{"compound": "Al1 Co4 Fe2 Zn1", "space_group": "#123", "system": "1 + 1 superlattice", "method": "SevenNet-0 (machine-learned potential)", "C44 [GPa]": 101.5}
{"compound": "Cl8 Hf1 Zr1", "space_group": "#2", "system": "2 + 2 superlattice", "method": "MACE-MPA-0+D3(BJ) (machine-learned potential)", "enthalpy of formation [eV per atom]": -2.04}
{"compound": "Hf2 Nb1 O8 W1", "space_group": "#1", "system": "1 + 1 superlattice", "method": "DFT-PBE", "mean separation ⟨d⟩ between niobium and its 7 closest neighbors [angstrom]": 2.129}
{"compound": "Al1 Ga3 N2 P2", "space_group": "#8", "method": "DFT (LDA)", "calculated band gap E_g [eV]": 0.00}